First-principles data

Formula & Symmetry & Case & Functional & Result \\
\hline
GaAg2BSe4 & #82 & (101) facet, Se-terminated, with Ga beneath, from the bulk band edges & DFT (r2SCAN) & ionization potential 5.60 eV \\
Cu2Zn0.5Fe0.5SiS4 & #31 & random alloy & DFT (r2SCAN) & mean nearest neighbour distances (Zn–S) 2.35 Å; mean nearest neighbour distances (Fe–S) 2.34 Å \\